| formula | case | method | remark | result |
|---|---|---|---|---|
| half-Heusler ZnLiSb | - | DFT-r2SCAN | - | phonon cut-off frequency ν_max 330 1/cm; maximum ωLO(Γ) 314 1/cm; DOS-weighted average phonon frequency ωav 174 1/cm; Debye characteristic temperature from the first moment of the phonon spectrum 333 K; largest gap in the vibrational density of states (VDOS) 122 1/cm; zero-point energy (ZPE) 32.3 meV per atom |
| TlSe-type InTe | free holes | r2SCAN+SOC | The undoped crystal's own electrons and holes change the coefficient by 10 μV/K or more up to 10¹⁹ per cm³ at 300 K, up to 10²⁰ at 600 K and up to 10²⁰ at 900 K, and the second set's often at heavier doping and lower temperature too. Those values, of which some even have their sign reversed, hang on the overlap, and on giving electrons and holes the same relaxation time. r2SCAN can close a real gap. HSE06 gives these bands a gap of 0.15 eV | Seebeck coefficient S at T = 900 K and doping concentration 1e+18 cm⁻³ -70 uV/K; Seebeck coefficient S at T = 900 K and doping concentration 1e+19 cm⁻³ -57 uV/K; Seebeck coefficient S at T = 900 K and doping concentration 1e+20 cm⁻³ 49 uV/K |